Computed values

CCSD(T)//ωB97X-D3(BJ) gives the gas-phase dissociative electron attachment e⁻ + RuMeCl → RuMe⁻ + Cl (remark: not checked against measurements; a ground state's spin is unsure) a thermodynamic energy threshold E$_{thr}$ at 0 K of 2.91 eV.
rev-vdW-DF2 gives the decomposition of chemisorbed or physisorbed CHNC(CH$_{3}$)NCH to surface-bound CHNC(CH$_{3}$)NC and H on Al/Co-terminated CoAl(110) a C–H distance in the transition state, breaking bond of 1.50 angstrom, an absolute value of the transition-state imaginary frequency, frozen slab of 594 cm⁻¹, a Bader charge on the adsorbate in the transition state (net) of -1.69 e and a zero-point energy contribution to the forward activation barrier of -0.13 eV.
PBEsol + Boltzmann transport with a constant mean free path gives base-centered orthorhombic (BCO) nitinol (r²SCAN geometry, a < c < b setting) (remark: the same calculation in r2SCAN missed its lab check) a n$_{H}$(295 K) from the magnitude of the mean Hall coefficient of 5.95 ×10²² cm⁻³ and a Hall mobility μ$_{H}$ at 295 K per nanometer of mean free path of 0.516 cm²/Vs.
B2GP-PLYP-D3(BJ)//ωB97X-D3(BJ) predicts that gaseous GaH3(NH3) (name: amminetrihydridogallium) (remark: not checked against measurements; the ion is at best metastable) has a VDE (fragmented anion, loosely held together) of 1.07 eV.
r2SCAN+rVV10 predicts that yttrium-doped AlN, rocksalt phase, doping level 50% of cation sites (zero pressure, one Al$_{24}$Y$_{24}$N$_{48}$ SQS) (remark: not checked against measurements) has an a lattice parameter of 4.614 angstrom.
r2SCAN+rVV10 gives a 2-atom cobalt cluster supported on monolayer SnS$_{2}$ in the 1T phase (lowest-energy configuration found, surface reaction allowed) (remark: this method missed its lab check; it reacts with the surface, and a lower structure may well be missing; the reference is hcp Co, though this method puts fcc lower) a formation energy per atom relative to the bulk metal of 0.75 eV.
HSE06 gives hexagonal Zr$_{5}$CuBi$_{3}$ intermetallic [P6$_{3}$/mcm, No. 193] (structure optimized with r2SCAN) a Sharvin conductance per unit area through the (0001) plane of 0.436 ×10¹⁵ S/m², a Sharvin conductance per unit area through the (10$\bar{1}$0) plane of 0.214 ×10¹⁵ S/m², a Sharvin conductance per unit area through the (11$\bar{2}$0) plane of 0.218 ×10¹⁵ S/m² and a Sharvin conductance per unit area through the (10$\bar{1}$1) plane of 0.379 ×10¹⁵ S/m².
transition-state theory on ωB97M-V//r2SCAN+rVV10 gives the reaction O-[C6H15Si]* + HfCp(NMe2)3 → O-Hf(C5H5)(NMe2)2* + [C6H15Si]NMe2 (HfCp(NMe2)3 = (cyclopentadienyl)tris(dimethylamido)hafnium) at a full inhibitor layer of butyl(dimethylamino)dimethylsilane (bound by SiMe2(nBu)(NMe2) + H* → SiC6H15* + C2H7N; 2.1 per nm²) on amorphous SiO2 with 4.1 OH per nm² (1.45 nm² cell, gas at 10 Pa) (remark: not checked against measurements; a higher saddle may lie on the way; a spectator ligand has slipped on or left its metal; from a constrained structure, not a true saddle; one patch of a glass that a learned potential made; the separated products may be too high; the slab has a lower form; with estimated vibrations) a log10 of the net rate per site in s⁻¹ at 150 °C, for this reaction in the absence of competing ones of -29.5, a log10 of the net rate per site in s⁻¹ at 250 °C, for this reaction in the absence of competing ones of -24.7 and a log10 of the net rate per site in s⁻¹ at 350 °C, for this reaction in the absence of competing ones of -21.4.
harmonic transition-state theory on rev-vdW-DF2 predicts that H scission step SiH$_{3}$OC(CF$_{3}$)(CHC(CF$_{3}$)(O))* → SiH$_{2}$OC(CF$_{3}$)(CHC(CF$_{3}$)(O))* + H* on the (111) facet of Cu (remark: this method missed its lab check on barriers; it probably has a faster way to split) has a log10 of the rate constant of the forward reaction in s⁻¹ at 200 °C of 11.6, a log10 of the rate constant of the forward reaction in s⁻¹ at 300 °C of 11.7, a log10 of the rate constant of the forward reaction in s⁻¹ at 400 °C of 11.8, a log10 of the reverse rate coefficient in s⁻¹ per surface site at 300 °C, for unit coverages of the reacting species of 8.0 and a base-10 logarithm of the reactive sticking coefficient at 300 °C of -0.4.
HSE06 on r2SCAN geometries gives an O atom (bonded to 1 In, 1 Ga and 2 Zn; 2.45 Å from the defect) at an O vacancy (charge +2; the missing O was bonded to 2 In and 2 Zn; nearest metals In at 2.0 Å, In at 2.2 Å, Zn at 2.7 Å, Zn at 3.2 Å and Zn at 3.7 Å) in amorphous In-Ga-Zn-O (In:Ga:Zn = 1:3:2) (remark: such values missed their lab check; a learned potential made the glass; the sign means little, as η is near 1) a C_Q(¹⁷O) of -3.57 MHz.
r2SCAN+rVV10 predicts that a free-standing (001) film of 6 cation layers cut from tetragonal (P42/nmc) ZrO2 (indexed on a 3.6 × 3.6 × 5.2 Å cell, with 2 × (O added as a peroxide) on each face per 26 Å² cell) (remark: not checked against measurements) has a diagonal component of the surface stress tensor along the 5.08 Å cell edge (tension positive) of -0.33 N/m, a surface stress σ$_{s}$ perpendicular to the 5.08 Å cell vector (negative if compressive) of -0.33 N/m and an absolute shear surface stress along the 5.08 Å lattice vector of 8.88 N/m.
HSE06 on r2SCAN geometries predicts that an O atom (bonded to 4 In; 1.88 Å from the defect) at an O vacancy holding one H (charge -1; as H on metal; the missing O was bonded to 4 In; nearest metals In at 1.7 Å, In at 1.9 Å, In at 2.2 Å, In at 3.1 Å and In at 3.7 Å) in amorphous In-Ga-Zn-O (In:Ga:Zn = 10:1:1) (remark: such values missed their lab check; a learned potential made the glass; it may ionize in a larger cell; metals trap two of the electrons, and in HSE06 such forms are almost never as stable as charge +1) has a C_Q(¹⁷O) of 2.67 MHz.
r2SCAN+rVV10 gives the reaction BuSH → C4H9S* + H* (BuSH = butanethiol) on bare (110) face of molybdenum (in-plane cell area 1.12 nm²) (remark: not checked against measurements) a reaction energy from the separated reactants to the adsorbed products of -3.77 eV.
r2SCAN ΔSCF on r2SCAN+rVV10 geometries predicts that a surface Zn atom (bonded to 4 O; 2.6 Å below the adsorbate-free surface's top heavy atom) beside intact adsorbed HfCl4 on amorphous InGaZnO$_{4}$ with 6.9 OH groups/nm² (adsorbed at an areal density of 0.86/nm²) (remark: its lab check passed, but had no case like this; one small patch, and a learned potential made the glass; the surface is metastable, as it has a lower form; a bond of the surface opens) has a ΔBE(Zn 2p3/2) vs. the substrate peak of -0.13 eV, an initial-state component of the Zn 2p3/2 binding energy shift with respect to the substrate line of -0.13 eV and a final-state component of the Zn 2p3/2 CLS (referenced to the substrate line) of 0.00 eV.
LC-ωPBE-D3(BJ)/SMD//B3LYP-D4 predicts that Si–Cl bond scission in SiH$_{3}$-Cl by F⁻(aq) (3 extra explicit H2O, [etchant] = 1 M, associative pathway) (remark: this method missed its lab check; no saddle was found, so a constrained structure stands in for it; in ωB97M-V/SMD it lies below a neighboring minimum, so is no barrier from that side) has a Gibbs free energy of the first transition state (Si-F bond formation) relative to the separated reactants at 25 °C of 28.8 kJ/mol.
r2SCAN+rVV10 predicts that B at the Se position in 2H-molybdenum diselenide has an unpaired electron count at charge 0 of 1, an unpaired electron count at charge -1 of 0.0 and a local magnetic moment on the B atom in charge state 0, within its PAW sphere of 0.04 Bohr magnetons.
rev-vdW-DF2 predicts that orthorhombic silicon phosphide [Cmc2$_{1}$, No. 36] (remark: not checked against measurements) has a ΔG$_{f}$ at T = 200 °C (harmonic, reference states: solid Si, black P) of -0.145 eV atom⁻¹, a ΔG$_{f}$ at T = 300 °C (harmonic, reference states: solid Si, black P) of -0.144 eV atom⁻¹ and a ΔG$_{f}$ at T = 400 °C (harmonic, reference states: solid Si, black P) of -0.144 eV atom⁻¹.
PBEsol on r2SCAN geometries gives interstitial Cu at the intrinsic stacking fault on (111) in cubic ZnSe (zinc selenide) [F$\bar{4}$3m, No. 216] (net charge +1 e) (remark: not checked against measurements) a minimum segregation energy over sites in the planar fault, for the side of the polar fault on which the defect has the lower energy, negative if bound to the fault of 0.034 eV and a dopant segregation energy at the most favorable site near the fault, taken from the side of the polar fault with the lower dopant energy, negative values meaning segregation is favored of -0.002 eV.
ωB97M-V/SMD//B3LYP-D4 gives the aqueous cleavage of the Hf-O bond of Hf(OH)3-OHf(OH)3 (a cluster model of HfO2) by H2PO4⁻ (3 further explicit waters, etchant at 1 mol/L, a path on which the metal first binds the new group) (remark: this method missed its lab check; includes the metal's uptake of water; the metal may hold too few waters; forms with a further bridge, which can be much lower, were left out) a ΔE$_{el}$(separated reactants → reactant complex) of -138.6 kJ/mol, an E$_{el}$(TS1, Hf-O formation) − E$_{el}$(separated reactants) of -147.4 kJ/mol, an electronic energy of the first intermediate (bond intact, new non-water ligand on the metal) relative to the separated reactants of -157.8 kJ/mol, an E$_{el}$(TS2, H transfer) − E$_{el}$(separated reactants) of -156.0 kJ/mol, an electronic energy ΔE of intermediate 2 measured from the isolated reactants, with the bond retained and a new non-aqua ligand on the metal of -205.6 kJ/mol and a third transition-state electronic energy for 2 hydrogen transfers, referenced to infinitely separated reactants of -149.5 kJ/mol.
r2SCAN on HSE06 geometries gives a missing Si atom in beta-silicon nitride (charge -1, spin 1/2, about C1 symmetry, nucleus: N with 2 Si at 1.69 Å, with the most spin) (remark: in a test radical the isotropic part was over 25% off the all-electron value) a ¹⁴N isotropic hyperfine coupling constant of 52.9 MHz and a ¹⁴N anisotropic hyperfine constant b (A∥ = a + 2b) of 35.3 MHz.
HSE06 on r2SCAN geometries predicts that an O atom (bonded to 2 In, 1 Ga and 1 Zn; 2.63 Å from the defect) at interstitial H (charge -1; as H on metal; nearest metals Zn at 1.6 Å, Zn at 1.9 Å, Zn at 2.8 Å, Zn at 3.0 Å and In at 3.1 Å) in amorphous In-Ga-Zn-O (In:Ga:Zn = 2:1:3) (remark: such values missed their lab check; a learned potential made the glass; the structure isn't a minimum in HSE06; usually not the lowest form at this charge) has a C_Q(¹⁷O) of 3.16 MHz.
RPBE//r2SCAN+rVV10 predicts that the reaction O-H* + O-Ti(NMe2)3* → (O)2Ti(NMe2)2* + HNMe2 (later ligand exchange; following O-H* + Ti(NMe2)4 → O-Ti(NMe2)3* + HNMe2; the grafted Ti is bonded to one O of the surface) on hydroxylated anatase TiO$_{2}$(001) surface with a terminal OH density of 4.7 nm⁻² (in-plane supercell area 1.28 nm²) (remark: not checked against measurements; may be largely strain) has a reaction energy with products at infinite separation of -0.59 eV, an energy change of reaction up to the adsorbed products of 0.01 eV and an energy cost of desorbing the gaseous product from the surface of -0.60 eV.
PBEsol on HSE06 geometries predicts that interstitial O in HfO2 [Pca21] (charge -1, spin 1/2, about C1 symmetry, nucleus: Hf with 7 O at 2.05 to 2.21 Å, 2.07 Å from the atom with the most spin) (remark: this charge is never the stable one; the electron may be partly the host's own) has a net spin within the atom's Voronoi cell of -0.006 electrons.
HSE06 on r2SCAN geometries predicts that Cu on Ga's site at the As core of the 30° Shockley partial in cubic GaAs (gallium arsenide) [F$\bar{4}$3m, No. 216] (Burgers vector 1/6⟨112⟩, line along ⟨110⟩, glide plane (111), core structure: glide set, with its core atoms paired along the line, one defect per 16.0 Å of line) (remark: the same calculation in r2SCAN missed its lab check in Si) has a defect–dislocation binding energy for q = 0, positive for attraction of 0.96 eV.